YNi2In (space group R-3m), (11-20) surface, 4.4 Å film | HLE17 | calculated energy gap: 0.00 eV
CoC4N2H4Cl2 (space group Cmmm), sheet, 3 layers | HSE06 hybrid DFT | calculated energy gap: 2.77 eV